Simulation summary

Crystal & Space group & Case & Theory & Remark & Result \\
\hline
bare (11$\bar{2}$0) face of 4H-SiC & - & O atom (in C2H3O2; bonded to C, and to Si of the surface; one of 2 alike) of reacted acetic acid (split into C2H3O2 (on C and Si) and H (on C)), coverage 0.93 per nm² & HSE06 ΔSCF on r2SCAN+rVV10 geometries & not checked against measurements; other products may be lower & ΔBE(O 1s) vs. O bonded to C in AcOH(g) -1.66 eV \\
amorphous InGaZnO$_{4}$ (a-InGaZnO$_{4}$) & - & Ga atom (bonded to 5 O; to 4 O without the defect; 2.59 Å from the defect) at interstitial H (charge +1; as a hydroxyl; nearest metals Zn at 2.6 Å, In at 2.6 Å, Ga at 2.6 Å, In at 2.7 Å and Zn at 2.8 Å) & r2SCAN & such values missed their lab check; a learned potential made the glass; includes a lasting rearrangement of the glass & quadrupole interaction constant C_Q of the ⁷¹Ga nucleus -15.3 MHz; electric field gradient asymmetry parameter 0.23 \\
partially F-terminated AlN(0001) (three F to every four top Al atoms) & - & surface Al atom (bonded to 3 N and F; 1.8 Å below the adsorbate-free surface's top heavy atom; one of 3 alike) beside reacted SiMe3Cl (split into C3H9Si (on F) and Cl (on Al)), coverage 1.00 per nm² & r2SCAN on r2SCAN+rVV10 geometries & the slab has an unscreened polarization field; other products may be lower & Al Bader charge (ground state) 2.43 e; final-state Bader charge of Al, including the core-hole charge 2.69 e; CLS_max − CLS_min for Al 2p3/2 over like atoms (initial state) 0.44 eV \\
gas-phase dissociation Mg(EtCp)F → Mg(EtCp) + F & - & - & r2SCAN-D4//ωB97X-D3(BJ) & not checked against measurements & dissociation energy at 0 K 5.99 eV \\
(2×1) phase of H-capped Si(001) & - & reaction GeH3SiH3(g) + H* → GeH3* + SiH4(g) (exchange with a surface group; the molecule's Ge atom gives one of its own H atoms to the leaving group, and takes the surface's) at a surface Ge atom next to Si, 2.36 nm² cell & RPBE//r2SCAN+rVV10 & not checked against measurements & barrier height ΔE‡ referenced to the adsorbed reactant state 1.47 eV; transition-state energy relative to the separated reactants 1.85 eV; reverse barrier from the adsorbed products 1.89 eV; overall energy barrier including desorption (largest rise from any state to a subsequent one) 1.85 eV \\
reaction Rh(EtCp)(chd)* → Rh(EtCp)* + chd* on Rh(100) & - & chd: 1,3-cyclohexadiene & rev-vdW-DF2 & this method missed its lab check; the path may rise further; only an estimate, as no saddle converged & forward activation barrier from the adsorbed reactant 0.19 eV; apparent activation energy relative to the gas-phase reactant -1.67 eV \\
amorphous gallium zinc oxide with an atomic Ga:Zn ratio of 5:1 & - & Ga atom (bonded to 6 O at 1.89 to 2.13 Å), defect-free, quenched sample 7 & LAK on r2SCAN geometries & such values missed their lab check; a learned potential made the glass & quadrupole interaction constant C_Q of the ⁷¹Ga nucleus -22.6 MHz \\
elementary step CH$_{3}$OH* → CH$_{3}$* + OH* over Mo(110) in the presence of 3.6 preadsorbed PF$_{3}$ species per nm² & - & 1.12 nm² cell & harmonic transition-state theory on optB88-vdW//rev-vdW-DF2 & the same calculation in rev-vdW-DF2 missed its lab check on clean surfaces' barriers & decadic logarithm of the forward rate coefficient in s⁻¹ at 200 °C 3.4; decadic logarithm of the forward rate coefficient in s⁻¹ at 300 °C 5.3; decadic logarithm of the forward rate coefficient in s⁻¹ at 400 °C 6.6; base-10 logarithm of the per-site reverse rate constant in s⁻¹ at 300 °C and unit coverages -11.2 \\
clean (110) surface of InP & - & reaction GaCl3(g) → GaCl2* + Cl* (dissociative adsorption; GaCl2 goes to the P atom and Cl to the In atom) at two top atoms that face each other across a trough (bare In and bare P), 1.47 nm² cell & ωB97M-V//r2SCAN+rVV10 & not checked against measurements & adsorption energy of the reactant before it reacts (negative values mean binding) -2.54 eV; reaction energy at the most stable site found, from separated reactants to product -0.72 eV \\
V_O–N complex near the m-HfO$_{2}$(001)/a-SiO$_{2}$ interface & - & 5.9 Å into the monoclinic HfO2 from interface 1 & HISS & one site in one model; not checked against measurements & passivation reaction energy (negative if exothermic) exchanging atoms with N2 molecules (Fermi level at mid-gap of monoclinic HfO2) 0.54 eV; passivation reaction energy (negative if exothermic) from NH3, releasing 3/2 H2 (Fermi level at mid-gap of monoclinic HfO2) 1.77 eV \\
a Ga vacancy near the interface of pseudomorphic Al0.5Ga0.5N on GaN(0001) & - & 4.1 Å into the Al0.5Ga0.5N from interface 1, the Ga face, (0001), of GaN against Al0.5Ga0.5N, at a site bonded to 4 N & HSE06 & one site in one model; a metastable level; the defect moves or rebonds away from this site; this method missed its lab check; includes rebonding & Franck–Condon (vertical) charge transition level, +3 → +2, above the GaN valence band edge 2.15 eV; E$_{relax}$ after vertical transition (+3 → +2) 1.12 eV; Franck–Condon (vertical) charge transition level, +2 → +3, above the GaN valence band edge -0.14 eV; E$_{relax}$ after vertical transition (+2 → +3) 1.17 eV; ΔQ between the relaxed geometries of charge states +3 and +2 4.1 amu^½ Å \\
tungsten carbide & P$\bar{6}$m2 & diffusion of interstitial tantalum & optB86b-vdW on r2SCAN geometries & not checked against measurements; a lower path may be missing & 3D migration barrier 3.78 eV; highest saddle-point energy along the Ta diffusion path relative to bulk Ta 14.80 eV; activation energy for migration as a true interstitial, with no stop on a host atom's site 3.02 eV \\
molecular O$_{2}$ interstitial defect in amorphous InZnO (In/Zn = 1/2) & - & mean over sites beside voids & HSE06 (relaxed in HSE06) & a learned potential made the glass; not checked against measurements, and a related check on crystals missed & trap depth E$_{c}$ − E$_{t}$ (2-/0) 0.64 eV; trap depth E$_{c}$ − E$_{t}$ (-/0) 0.89 eV \\
gas-phase dissociation Hf(OMe)4(py) → Hf(OMe)3(py) + OCH3 & - & py: pyridine & B2GP-PLYP-D3(BJ)//ωB97X-D3(BJ) & not checked against measurements & dissociation energy at 0 K 4.50 eV \\
CdTe (F-43m) with Br replacing 1.56% of the Te atoms (2.3×10²⁰ cm⁻³) & - & periodic array of neutral dopants, at the undoped r2SCAN+rVV10 lattice, no spin-orbit coupling & r2SCAN & the same calculation in HSE06 missed its lab check & calculated doping-induced band gap change between the host-like band edges -0.037 eV \\
reaction Cu(dmap)2* → Cu(dmap)* + dmap* on Al-terminated θ-CuAl2(001) precovered with 1.1 dmap per nm² & - & 1.83 nm² cell, dmap: 1-dimethylamino-2-propoxide & r2SCAN+rVV10//rev-vdW-DF2 & the same calculation in rev-vdW-DF2 missed its lab check on clean surfaces' barriers; the surface itself rearranges; it binds differently on the clean surface; the clean surface's value is doubtful & TS energy shift, covered minus clean surface, gas-referenced 0.77 eV \\
additional gallium atom in the amorphous Zn$_{2}$SiO$_{4}$ matrix & - & charge +3, Fermi level at mid-gap, mean over cells' lowest sites & r2SCAN & not checked against measurements; a learned potential made the glass & E$_{sol}$ (ref. bulk Ga) -1.46 eV; solution energy relative to an isolated Ga atom -4.30 eV \\
one Kr atom on free-standing monolayer h-BN with a triangular 16-atom hole (ten B and six N) whose 12 rim atoms are replaced by O & - & the relaxed defect's two sides differ, and one is called the upper & rev-vdW-DF2 on r2SCAN+rVV10 geometries & r2SCAN+rVV10 missed its lab check on the few such cases measured & upper-side physisorption binding energy, negative if binding is favourable -0.100 eV \\
germanium & Fd$\bar{3}$m & ordered alloy with Ga on 1 of 16 Ge sites, neutral Ge15Ga cell of symmetry F-43m, in shear on (111) along [11-2], other stresses relaxed & HSE06 on r2SCAN geometries & not checked against measurements; a rough estimate, from a coarse k-mesh; earlier instabilities weren't tested & theoretical shear strength estimated at the r2SCAN peak-stress strain 6.16 GPa \\
amorphous mixed oxide of indium, gallium and zinc in the atomic proportions 1:4:1 & - & Ga atom (with a share of the trapped electrons; neighbours O at 1.86, 1.87 and 2.03 Å; nearest metal Ga at 2.60 Å; 2.44 Å from the defect) at interstitial H (charge -1; as a hydroxyl; nearest metals Ga at 2.4 Å, Ga at 2.4 Å, Ga at 2.5 Å, In at 2.6 Å and Ga at 2.8 Å) & r2SCAN & such values missed their lab check; a learned potential made the glass; metals trap two of the electrons, and in HSE06 such forms are almost never as stable as charge +1; includes a lasting rearrangement of the glass & quadrupole interaction constant C_Q of the ⁷¹Ga nucleus 27.5 MHz; electric field gradient asymmetry parameter 0.52 \\
Ti$_{2}$CN & I4$_{1}$/amd & titanium-vacancy-assisted migration of titanium-site platinum, an ordered alloy & r2SCAN & - & QTAIM charge of Pt in the ground-state configuration 0.66 e; Pt magnetic moment in the lowest-energy configuration 0 μB; relaxation volume in the lowest-energy state 0.6 Å^3; d$_{min}$(Pt-C) in the lowest-energy configuration 2.10 Å; d$_{min}$(Pt-N) in the lowest-energy configuration 2.14 Å \\
amorphous gallium zinc oxide with an atomic Ga:Zn ratio of 1:2 & - & O atom (bonded to 4 Zn; 3.20 Å from the defect) at interstitial H (charge -1; as H on metal; nearest metals Zn at 1.6 Å, Zn at 1.7 Å, Ga at 2.7 Å, Zn at 3.0 Å and Ga at 3.5 Å) & r2SCAN & not checked against measurements; a learned potential made the glass; usually not the lowest form at this charge; includes a lasting rearrangement of the glass; without the cell's charged background, about 0.2 eV higher per unit of positive charge; with the core hole its sign may differ & initial-state O 1s core-level binding energy shift relative to the O average in the defect-free film -0.27 eV; defect-induced initial-state shift in the O 1s binding energy of the same atom -0.12 eV \\
the reaction Sc(acac)3(g) + 1/3 Si3H8(g) → ScSi(s) + 9/4 CH3C(O)CHCCH2(g) + 15/4 CO(g) + 61/12 H2(g) & - & acac: acetylacetonate & RPBE//rev-vdW-DF2 & this method missed its lab check, putting depositions too far uphill & ΔE$_{rxn}$ (electronic) 12.93 eV; thermodynamic driving force as ΔG of reaction at 200 °C, each gas at 1 bar 4.75 eV; thermodynamic driving force as ΔG of reaction at 300 °C, each gas at 1 bar 3.31 eV; thermodynamic driving force as ΔG of reaction at 400 °C, each gas at 1 bar 1.88 eV \\
first transition state in the aqueous cleavage of the Si-O bond of SiF3-OAl(OH)3⁻ (a cluster model of a silicate of Al) by OH⁻ & - & 3 further explicit waters, etchant at 1 mol/L, associative path; at this point: Si-O forms & B3LYP-D4/C-PCM & continuum solvation is poor at so high a charge & Si-O bond distance (bond to the leaving group) 1.569 Å; modulus of the imaginary frequency ω$_{i}$ 187 cm⁻¹; interatomic distance r(Si-O) for the developing bond 2.215 Å; angle between the forming bond and the leaving-group bond 88 degrees \\
monoclinic hafnium oxide & - & tungsten-lanthanum pair (W$_{\mathrm{Hf}}$–La$_{\mathrm{Hf}}$), charge +2, spin 1/2, about C1 symmetry, nucleus: W with 7 O at 1.83 to 2.23 Å, part of the defect, 4.6 Å from the atom with the most spin & HSE06 & transition-metal guests' couplings missed their lab check; the PAW potential made test molecules' isotropic parts too large; the isotropic part lacks core polarization; in a test radical the isotropic part was over 25% off the all-electron value & A$_{iso}$(¹⁸³W) -0.14 MHz \\
Ru(CO)$_{4}$(a) → Ru(CO)$_{3}$(a) + CO(a) on Al-terminated RuAl(100) with 7.4 adsorbed CO per nm² & - & 1.07 nm² cell & RPBE//rev-vdW-DF2 & an adsorbed state may be short-lived & forward activation barrier from the adsorbed reactant 0.19 eV \\
(001)-oriented BaTiO$_{3}$/BaZrO$_{3}$ perovskite superlattice & - & 3 and 1 cation planes in turn, stress-free, space group Pmc21, pseudocubic axes a ≤ b & PBEsol on r2SCAN+rVV10 geometries & not checked against measurements & average barium Born charge along a 2.81 e; average Ba Born charge Z* parallel to b 2.81 e; average Born effective charge of Ba along the c axis 2.73 e; average titanium Born charge along a 5.37 e; average Ti Born charge Z* parallel to b 5.37 e; average Born effective charge of Ti along the c axis 6.36 e \\
amorphous mixed oxide of indium, gallium and zinc in the atomic proportions 2:3:1 & - & H atom (of a hydroxyl; nearest O at 0.981 and 1.83 Å; its O has Ga at 1.94 Å (which has 5 O), Zn at 2.04 Å (6 O)) at interstitial H (charge -1; as a hydroxyl; nearest metals Ga at 2.4 Å, Zn at 2.6 Å, In at 2.8 Å, Ga at 3.0 Å and Ga at 3.1 Å) & r2SCAN & such values missed their lab check, which had only other elements; a learned potential made the glass; metals trap two of the electrons, and in HSE06 such forms are almost never as stable as charge +1; includes a lasting rearrangement of the glass & C_Q (e²qQ/h) of ²H 0.240 MHz; electric field gradient asymmetry parameter 0.06 \\
the gas-phase dissociative ionization e⁻ + Se(NMe2)(OH) → Se(OH) + NMe2⁺ (rearranged) + 2 e⁻ & - & - & r2SCAN-D4//ωB97X-D3(BJ) & not checked against measurements & minimum energy thermochemically required for the reaction at 0 K 8.06 eV \\
Ho-doped, O-deficient tetragonal Hf$_{0.5}$Zr$_{0.5}$O$_{2}$ (P42/nmc) with Ho on 12.5% of cation sites and compensating vacancies on 3.12% of O sites & - & stress-free, one quasi-random Hf14Zr14Ho4O62 cell & PBEsol & the same calculation in r2SCAN+rVV10 missed its lab check; the tetragonal cell is distorted, and is tetragonal only on average & average low-frequency dielectric constant at constant strain 35.5; lowest principal static dielectric constant at constant strain 26.4; intermediate principal static dielectric constant at constant strain 36.7; highest principal static relative permittivity at constant strain 43.6 \\
gallium phosphide & - & magnesium substitutional on gallium (Mg$_{\mathrm{Ga}}$), in its lowest form at each charge & HSE06 & not checked against measurements & isotropic elastic dipole in charge state -1 with the Fermi level at the VBM (positive for lattice expansion) 3.7 eV \\
gallium nitride & - & cadmium substitutional on gallium (Cd$_{\mathrm{Ga}}$), charge -1 & PBEsol (partly with r2SCAN force constants) + T-matrix & not checked against measurements; the defect's scattering is probably a little low; a charged defect's resonance can depend on the cell's size & minimum resonant phonon-scattering frequency, sharp or broad, from the phase shifts δ(ω) 3.1 THz \\